PET-MAD-S 1.6 (machine-learned potential) predicts that Ca2Pt3Si (space group R-3m) has a Voigt–Reuss–Hill shear modulus of 63.30 GPa, an isotropic Young's modulus in the Voigt–Reuss–Hill (VRH) scheme of 161.7 GPa, an elastic stiffness constant C11 of 230.5 GPa, an elastic stiffness constant C12 of 63.76 GPa, an elastic stiffness constant C13 of 66.35 GPa and an elastic stiffness constant C33 of 235.2 GPa.